crystal; space group; case; method; isotropic ¹³C hyperfine coupling a [MHz]; axial ¹³C hyperfine coupling b (A∥ = a + 2b) [MHz]; net spin on the atom (in its Voronoi cell) [electrons]; net s spin on the atom (in its PAW sphere) [electrons]; net p spin on the atom (in its PAW sphere) [electrons]
C; Fd-3m; B on C's site next to Mg on C's site, charge +1, spin 1, about C3v symmetry, nucleus: C with 4 C at 1.53 to 1.55 Å, 2.34 Å from the atom with the most spin, mean of 3 alike; HSE06 hybrid DFT; 11.6; 2.42; 0.034; 0.004; 0.023